First-principles data

sodium calcium zinc oxide (Na2CaZn2O4) (space group C2/m), Zn_i^×, 27-atom supercell, referenced to the pure elements | HSE06 hybrid DFT (remark: doubtful: it includes the strain energy of another functional's geometry) | energy of formation: 2.12 eV
barium indium antimonide (BaIn4Sb2) (space group C2/m), Va_In^× (6-fold site), 28-atom supercell, referenced to the pure elements | BEEF-vdW (remark: doubtful: it includes the strain energy of another functional's geometry) | energy of formation: -0.14 eV
Sr2IrAuIn4 (space group Amm2), neutral Au-on-Ir antisite, 32-atom cell, from the pure elements | r²SCAN+D3(BJ)+SOC (remark: doubtful: it includes the strain energy of another functional's geometry) | energy of formation: -0.60 eV
BaSrZn2 intermetallic (space group P4/mmm), H_i^×, 32-atom supercell, referenced to the pure elements | r²SCAN+D4+SOC | energy of formation: -0.51 eV